Calculated properties

r2SCAN + spin-orbit coupling run on Ca4SnS5 (space group I4), holes finished: maximum power factor divided by relaxation time at 300 K = 39 ×10¹⁰ W/(m K² s), maximum power factor divided by relaxation time at 600 K = 57 ×10¹⁰ W/(m K² s), maximum power factor divided by relaxation time at 900 K = 65 ×10¹⁰ W/(m K² s)
r2SCAN + spin-orbit coupling run on K₃Cu₃As₂ (space group R-3m, no. 166), hole transport (remark: The undoped crystal's own electrons and holes change the coefficient by 10 μV/K or more up to 10¹⁸ per cm³ at 900 K, and the second set's often at heavier doping and lower temperature too. Those values hang on the gap, and on giving electrons and holes the same relaxation time. r2SCAN usually makes a gap too narrow. HSE06 gives these bands a gap of 2.04 eV) finished: 900 K Seebeck coefficient when doped to 1e+18 carriers per cubic centimeter = 770 μV K⁻¹, 900 K Seebeck coefficient when doped to 1e+19 carriers per cubic centimeter = 589 μV K⁻¹, 900 K Seebeck coefficient when doped to 1e+20 carriers per cubic centimeter = 392 μV K⁻¹, 900 K Seebeck coefficient when doped to 1e+21 carriers per cubic centimeter = 202 μV K⁻¹